Simulation summary

free-standing (101) slab of tetragonal (P42/nmc) Hf₀.₅Zr₀.₅O₂ with 8 cation layers, indexed using lattice parameters 3.6, 3.6 and 5.2 Å, Hf planes alternating with Zr planes, 4 exchange(s) of type O → 2 F per 45 Å² on each of the two surfaces by r²SCAN+rVV10 (remark: not checked against measurements; the film left that phase as it relaxed, and what it became depends on the search) → mean bond length of F bound to 2 cations (inside the film) 2.16 Å, mean Bader charge of F bound to 2 cations (inside the film) -0.80 e
isolated slab with 8 metal-atom layers built from bulk ferroelectric Pca21 HfO₂ in the (111) orientation, polarization along c, 1 F⁻ adsorbed on the positive surface and 1 O replaced by F on the negative surface per 45 Å² cell by r²SCAN+rVV10 (remark: not checked against measurements) → mean bond distance from F to its 2 nearest-neighbor cations at the surface the polarization points away from 2.16 Å, mean net atomic charge from Bader analysis for fluorine bonded to 2 cations on the face at the negative end of the polarisation -0.78 e, mean bond distance from O to its 2 nearest-neighbor cations at the surface the polarization points away from 1.99 Å, mean net atomic charge from Bader analysis for oxygen bonded to 2 cations on the face at the negative end of the polarisation -1.26 e, mean bond distance from O to its 3 nearest-neighbor cations at the surface the polarization points away from 2.14 Å, mean net atomic charge from Bader analysis for oxygen bonded to 3 cations on the face at the negative end of the polarisation -1.33 e
isolated slab with 6 metal-atom layers built from bulk ferroelectric Pca21 ZrO₂ in the (001) orientation, polar axis along c, 2 × (O → 2 F) per face per 27 Å² cell, face polarity as cut by r²SCAN+rVV10 (remark: not checked against measurements; the film left that phase as it relaxed, and what it became depends on the search) → mean bond distance from F to its 2 nearest-neighbor cations at the surface the polarization points away from 2.12 Å, mean net atomic charge from Bader analysis for fluorine bonded to 2 cations on the face at the negative end of the polarisation -0.75 e, mean bond distance from O to its 3 nearest-neighbor cations at the surface the polarization points away from 2.08 Å, mean net atomic charge from Bader analysis for oxygen bonded to 3 cations on the face at the negative end of the polarisation -1.29 e
free-standing β-Ga₂O₃ (001) slab (C2/m phase) with 6 cation layers, indexed on a 12.2 × 3.0 × 5.8 Å cell, 2×1 cell, with 1 × (O replaced by 2 F) on each face per 37 Å² cell by r²SCAN+rVV10 (remark: not checked against measurements) → ⟨M–F⟩ bond length of 2-coordinated surface F atoms 1.95 Å, average Bader charge of surface F_2c -0.75 e, ⟨M–O⟩ bond length of 2-coordinated surface O atoms 1.84 Å, average Bader charge of surface O_2c -1.15 e, ⟨M–O⟩ bond length of 3-coordinated surface O atoms 1.91 Å, average Bader charge of surface O_3c -1.28 e